| crystal | space group | system | functional | remark | result | expt. |
|---|---|---|---|---|---|---|
| Sc2PdSi2 | C2/m, no. 12 | +2.4% uniaxial strain along [001] | PBEsol | - | elastic strain energy 4.734 meV/atom; uniaxial tensile stress (negative in compression) 3.749 GPa | - |
| Sr2TiNbO6 | C2/m, no. 12 | - | PBEsol+DMFT | - | largest screened d-shell local moment in the paramagnetic phase 0.151 μ_B; maximum instantaneous local moment of a d shell 1.434 μ_B; mass enhancement m*/m 1.225 | - |
| Li6PO5Br | F-43m, no. 216 | +1% biaxial strain in the (001) plane | DD-PBE0 | - | theoretical lowest direct bandgap 8.624 eV | - |
| Sb4S3Se3 | - | two-dimensional crystal, +2% biaxial strain in its plane | PBEsol | doubtful | EA 4.75 eV | - |
| BaMn2Pb2 | I4/mmm | on the lattice of BaMn2Sn2 | r²SCAN | - | magnetization M 0.00 μB per atom | - |
| Ag2AlBSe4 | I-4 | - | PBEsol | - | formation energy per atom -0.31 eV per atom | - |
| FeCoMn2 | Pmmm, no. 47 | on the lattice of FeCoPt2 | PBEsol | doubtful | magnetization M 2.58 μB per atom | - |
| TiTe2 | P63mc | - | r2SCAN+rVV10 | - | formation energy per atom -0.83 eV per atom | TiTe2 (P-3m1): formation enthalpy = -50.9 kcal/mol |